Simulation summary

## monoclinic Sr$_4$Pd$_5$Zn$_3$ [Pm]
DFT-r2SCAN results
mass density: 6.72 g/cc
ΔE vs. competing phases: 52 meV atom⁻¹
energy of cohesion: 3.24 eV/atom
DOS(E$_F$): 0.37 per eV per atom

## monoclinic Cd$_2$Si$_2$As$_3$P [C2]
Boltzmann equation in r2SCAN results
Wigner coherence term as a fraction of the total lattice thermal conductivity at 300 K (r2SCAN, Boltzmann transport): 0.71 %
κ$_{ph}$ anisotropy ratio (max/min, 300 K, r2SCAN-BTE): 1.20
lowest directional κ$_L$ at 300 K (r2SCAN, phonon BTE): 7.73 W/m-K
mean ratio of phonon line width to phonon frequency at 300 K (DFT-BTE, r2SCAN): 0.97 %
isotropic average of the lattice thermal conductivity at 300 K at the r2SCAN level: 8.45 W/m-K